Compound, Space group, Case, Functional, Remark, Result
phosphosilicate glass (PSG) with P:Si = 1:8 (Si32P4O74 model), -, "reaction Si-O + H2S → Si-SH + H-O of one molecule with one Si-O bond, one 1.62 Å bond taken as typical, in a 141° Si–O–Si linkage with 4 O on the attacked Si and 2 Si on the leaving-group O, once the product has formed", r2SCAN+rVV10, the glass is a bond-switching model; other bonds change too, distance of the departing oxygen atom from the attacked silicon atom 3.63 Å; Si–S_mol distance at the attacked Si 2.21 Å; r(S_mol···H_transferred) 4.02 Å; r(leaving O···transferred H) 0.97 Å
bare (-111)-oriented monoclinic ZrO2 surface, -, "ordered monolayer of the thiol C11H25NS (R-SH → RS* + H*, R = 11-aminoundecyl, H* on a surface anion)", r2SCAN+rVV10 on rev-vdW-DF2 geometries, "this kind of calculation missed its lab check; at one density or more, protons moved, so the layer isn't quite the equation's product", packing density with the lower energy per molecule (2.25 vs. 4.51) 2.25 molecules/nm²
individual Ge atom on the (111) surface of Cu, -, -, r2SCAN+rVV10, -, shortest distance to an Cu atom at the transition state of the lowest-barrier hop 2.32 Å; elevation above the unadsorbed surface's outermost atom at the activated state of the easiest hop 1.83 Å; QTAIM (Bader) charge at the saddle point of the lowest-barrier hop 0.17 e; magnitude of the Hirshfeld atomic spin population N↑ − N↓ of the adatom at the easiest hop's saddle point 0.00 μB
HfO2 on Si(001), -, O atom (bonded to 1 Si at 1.64 Å and 2 Hf at 2.26 to 2.39 Å; 3.0 Å from the defect's centre; 1.4 Å into the amorphous HfO2 from the interface) at an O vacancy with added F (charge +1; 0.5 Å into the amorphous HfO2 from the interface) in a stack, r2SCAN ΔSCF on HSE06 geometries, atoms' shifts narrowly missed their lab check; one small model of the interface, O 1s core-level shift with respect to the mean binding energy in the interior of a-HfO2 without the defect 0.64 eV
interstitial H in amorphous In2O3 (in cells of 150 atoms), -, -, HSE06, "a learned potential made the glass; not checked against measurements; the RPA puts such levels lower in energy; some of its traps are shallow in r2SCAN, and may ionise in a larger cell", "σ over samples of E(+1/-1), each charge state at its most stable site 0.27 eV"
reaction Al(CH3CH(CH2)CH3)(hfac)* → Al(hfac)* + CH3CH(CH2)CH3* on Al/Cu-terminated η2-CuAl(001) (axes b < c < a), -, hfac: hexafluoroacetylacetonate, harmonic transition-state theory on rev-vdW-DF2, this method missed its lab check on barriers, log10 of the forward rate coefficient in s⁻¹ at 200 °C -5.8; log10 of the forward rate coefficient in s⁻¹ at 300 °C -2.5; log10 of the forward rate coefficient in s⁻¹ at 400 °C -0.2; base-10 logarithm of the per-site reverse rate constant in s⁻¹ at 300 °C and unit coverages 2.0
"HfO2(-111) (monoclinic, hydroxylated, terminal OH 2.3/nm², bridging OH 2.3/nm²)", -, "band of the twist of CH2 bonded to C and Ga (mixed with the rock of CH3 bonded to C; the lower in wavenumber of 2 such; one mode per cell) at the reacting site after the step O-H* + GaEt3 → O-GaEt2* + C2H6, lateral cell size 1.3 nm²", PBEsol, such values missed their lab check in r2SCAN+rVV10; the product may have lower forms, harm. freq. 1162 1/cm
amorphous In-Zn oxide (In:Zn = 1:1), -, "O atom (bonded to 2 In and 2 Zn at 1.93 to 2.26 Å), defect-free, quenched sample 6", LAK on r2SCAN geometries, such values missed their lab check; a learned potential made the glass, ¹⁷O QCC (C_Q) 2.39 MHz
wurtzite ZnO with Li on 16.7% of the cation sites and Ga on 16.7% of the cation sites, -, "stress-free, one quasi-random Zn32Li8Ga8O48 cell, single domain", r2SCAN, the same calculation in r2SCAN+rVV10 missed its lab check, "d33 12.4 pm/V; d31 -5.8 pm/V; d15 -12.1 pm/V; thin-film piezoelectric coefficient d33,f along c, substrate-clamped 6.94 pm/V"
wurtzite AlN, P63mc, "Mg on Al's site next to a vacancy of Al, net spin 2 μB at charge 0 and 3 μB at charge -1", HSE06, "the spin is unsure; may be a broken-symmetry spin state; such barriers missed their lab check, and real ones can be far lower", "ΔE_b for hole capture, q = -1 (classical, from potential energy curves along the configuration coordinate) 0.61 eV; Marcus barrier for hole capture in charge state -1 0.61 eV"
Si (silicon), -, "S-Pt pair (S_Si–Pt_Si), charge 0, spin 1, about C3v symmetry, nucleus: Si with 4 Si at 2.36 Å, 3.8 Å from the atom with the most spin, mean of 6 alike", HSE06, "the ground state is unsure; sensitive to the k-mesh; rough, as it's sensitive to the k-mesh; the isotropic part lacks core polarization", weakest principal silicon-29 hyperfine coupling -18.4 MHz; ²⁹Si A-tensor principal component of second-largest magnitude -19.4 MHz; ²⁹Si principal hyperfine coupling constant of largest magnitude -24.7 MHz
"OH/H-terminated Ge(100)-(2×1) (one of each per dimer, all OH on the same side of the dimer row)", -, "Cl atom (in Cl3Si; bonded to Si; one of 3 alike) of the adsorbed product of the step O-H* + SiCl4 → O-SiCl3* + HCl, adsorbate coverage of 0.78 per nm²", r2SCAN ΔSCF on r2SCAN+rVV10 geometries, "its lab check passed, but had no case like this; the product may have lower forms", "Cl 2p3/2 binding energy (referenced to the vacuum level of the adsorbate-free surface, calibrated to one measured line) 205.07 eV"
interstitial hydrogen in amorphous indium niobium oxide (In:Nb = 5:1), -, "in charge state +1, bonded as H–O(In)3 with O–In distances 2.16, 2.25, 2.30 Å, next O 1.77 Å from H", r2SCAN, a learned potential made the glass; this method's wavenumbers just missed their lab check, "ω(O-H), harmonic stretch 3276 1/cm; d_O-H 0.989 Å; Q_B(H) 0.62 e"
bare Mo(110), -, "one impact of a neutral 25 eV Xe atom, incident along the normal, on a line that passes 0.87 Å from Mo at the top and 0.84 Å from Mo 2.1 Å below the top, slab at 0 K, depths below the host's highest atom, negative above it", r2SCAN molecular dynamics, "one trajectory, not a mean", "E_kin,proj(t = 60.9 fs) 5.55 eV; E_kin,proj(t = 104.4 fs) 0.26 eV; E_kin,proj(t = 187.6 fs) 1.13 eV; E_kin,proj(t = 271.6 fs) 1.63 eV; E_kin,proj(t = 349.6 fs) 1.95 eV; E_kin,proj(t = 421.6 fs) 1.92 eV"
product complex of the gas-phase ligand exchange Ir(hfac)(CO)2 + SiH2Cl2 → IrCl(CO)2 + SiH2ClOC(CF3)(CHC(CF3)(O)), -, singlet; hfac: hexafluoroacetylacetonate, ωB97M-V//ωB97X-D3(BJ), not checked against measurements, 298 K enthalpy referenced to the isolated reactants 8.2 kJ mol⁻¹
TiTaN2, I41/amd, H trapped at a vacancy of Ta, PBEsol on rescaled r2SCAN geometries, "not checked against measurements; the real crystal is probably full of vacancies, unlike this ideal one; the lone vacancy reconstructs, with one Ti atom moved from its own site to a site of Ta", common logarithm of the vacancy content per matrix atom that puts half of the H in H–vacancy complexes at 100 °C -22.8; common logarithm of the vacancy content per matrix atom that puts half of the H in H–vacancy complexes at 400 °C -12.9; common logarithm of the vacancy content per matrix atom that puts half of the H in H–vacancy complexes at 800 °C -8.3
"(Gd,Ge):Hf0.5Zr0.5O2, tetragonal P42/nmc, 6.25% Gd plus 3.12% Ge cation-site substitution with compensating vacancies on 1.56% of O sites", -, "stress-free, Zr15Hf14Gd2GeO63 SQS supercell, one configuration", LDA, not checked against measurements, ⟨ε_∞⟩ 5.31
CH4 adsorbed on low-cristobalite SiO2(101) with a surface NH2 density of 4.9 nm⁻², -, "molecular adsorbate, areal density 0.61 nm⁻²", RPBE-D3//r2SCAN+rVV10, "not checked against measurements; the surface is metastable, as it has a lower form", adsorption energy (negative if bound) -0.22 eV
gaseous Te(NEtMe)2, -, name: bis(ethylmethylamido)tellurium, B2GP-PLYP-D3(BJ)//ωB97X-D3(BJ), not checked against measurements, vertical IE 7.71 eV; adiabatic electron affinity EA_ad 0.46 eV; vertical electron detachment energy of the anion 1.58 eV
reaction Ru(tmm)(CO)3* → Ru(tmm)(CO)2* + CO* on Al-terminated RuAl(100) precovered with 5.0 C2H5 per nm², -, "1.61 nm² cell, tmm: trimethylenemethane", optB88-vdW//rev-vdW-DF2, the same calculation in rev-vdW-DF2 missed its lab check on clean surfaces' barriers; DFT didn't follow the whole path; it binds differently on the clean surface, "E_TS(covered) − E_TS(clean), both relative to the gas phase 2.80 eV"
CH3CH(CH3)OH adsorbed on Ru(0001) precovered with 5.9 Cl per nm², -, 1.02 nm² cell, RPBE//rev-vdW-DF2, the same calculation in rev-vdW-DF2 missed its lab check on clean surfaces, adsorption energy E_ads (negative = bound) 0.07 eV; change in adsorption energy relative to the clean surface (positive = weaker binding) 0.09 eV
Si vacancy near the interface of pseudomorphic Si0.5Ge0.5 on Si(001), -, "7.5 Å deep on the Si side of interface 1, 4 Si bonds at the site", HSE06, one site in one model; this method missed its lab check, vertical charge transition level above the Si0.5Ge0.5 VBM (charge 0 → -1) 0.45 eV; relaxation energy after the vertical transition from charge 0 to -1 0.22 eV; vertical charge transition level above the Si0.5Ge0.5 VBM (charge -1 → 0) 0.07 eV; relaxation energy after the vertical transition from charge -1 to 0 0.15 eV; configuration-coordinate difference ΔQ between the 0 and -1 charge states 3.5 amu^½ Å
Si vacancy near the interface of nitrided SiO2 on Si(110), -, "distance to interface 1: 2.7 Å, within Si, site coordination: 4 Si, Fermi level: Si VBM, reference phase: Si", r2SCAN, one site in one model; not checked against measurements, "ΔE_f, charge state -1 3.97 eV"
"(Mg, Zr) co-doped layered hexagonal GaN with 8.33% Mg and 8.33% Zr on the cation sites, layers held flat", -, "epitaxially strained to the (0001) plane of the wurtzite phase at +2% biaxial strain, single Ga40Mg4Zr4N48 SQS", r2SCAN+rVV10, not checked against measurements, energy relative to the wz film 339.2 meV per formula unit